| compound | system | functional | remark | result |
|---|---|---|---|---|
| periodic (001) heterostructure of alternating B1-phase MgO and CaO layers | repeat unit of 1 then 1 cation planes, zero applied stress, space group P4/mmm, axes a ≤ b of the pseudocubic cell | LDA | not checked against measurements | lattice constant a 4.490 Å; lattice constant b 4.490 Å; lattice constant c 4.485 Å; volume per formula unit 22.60 Å³ |
| cubic diamond (C) | Mn interstitial | r2SCAN with HSE06 band edges | a lower state may be missing; less sure for a partly filled d or f shell; a charge may not be stable; the host's gap may be too narrow | transition level above valence band (-1/-2) 5.14 eV; transition level below conduction band (-1/-2) 0.16 eV |
| 3L WS2 (AbA/BcB/AbA) | site order: bottom to top, uppercase = anion | rev-vdW-DF2 with spin-orbit coupling | not checked against measurements | valence band maximum relative to the vacuum above (at Γ) -5.383 eV; share of the valence band maximum on layer 1 from the bottom 20 %; share of the valence band maximum on layer 2 from the bottom 61 %; share of the valence band maximum on layer 3 from the bottom 20 %; conduction band minimum relative to the vacuum above (at 0.53 of the way from Γ to K) -4.303 eV; share of the conduction band minimum on layer 1 from the bottom 31 % |
| gas-phase reaction SiH2(NEt2)2 + H2O → SiH(NEt2)2(OH) + H2 | - | ωB97M-V//PBE0-D3(BJ) | - | reaction enthalpy at 298 K -102.9 kJ/mol; Gibbs energy of reaction at 298 K and 1 bar -93 kJ/mol; Gibbs energy of reaction at 500 K and 1 bar -87 kJ/mol; Gibbs energy of reaction at 700 K and 1 bar -82 kJ/mol |
| 4-atom Ti cluster on bare β-Mo2N(001) | lowest-energy geometry found, no chemical reaction with the support | RPBE | the same calculation in r2SCAN+rVV10 missed its lab check; rests on an intact structure that is metastable against reacting with the surface | binding energy per atom against isolated adatoms (positive if bound) 0.65 eV; energy to detach one atom as an isolated adatom 1.21 eV; energy per atom relative to the bulk metal 0.32 eV; binding energy per atom against free atoms (positive if bound) 4.50 eV; energy to split into adsorbed clusters of 2 and 2 atoms 1.55 eV |
| Σ9 (221)[1-10] symmetric tilt grain boundary in CsCl-type IrAl | - | PBEsol | not checked against measurements | grain boundary energy 1.464 J/m² |
| non-crystalline Al2O3 with 7.2 surface OH groups per square nanometer | MoOCl4 adsorbed on a full inhibitor layer of bis(dimethylamino)dimethylsilane (bound by SiMe2(NMe2)2 + H* → SiC4H12N* + C2H7N; 1.8 per nm²), A = 1.11 nm², P = 10 Pa | transition-state theory on optB88-vdW//r2SCAN+rVV10 | not checked against measurements; one patch of a glass that a learned potential made; the slab has a lower form; with estimated vibrations | log10 of the equilibrium fractional coverage by the intact molecule, ignoring reactions (400 °C) -6.7 |
| Cu (111), bare | (cyclopentadienyl)tris(dimethylamido)hafnium adsorbed on a full inhibitor layer of HCOOH (bound by HCOOH → CHO2* + ½ H2; 6.7 per nm²), less one molecule per cell,, 1.48 nm² supercell | optB88-vdW//r2SCAN+rVV10 | not checked against measurements; the inhibitors move aside, over an unknown barrier | molecular adsorption energy (negative if bound) -1.16 eV |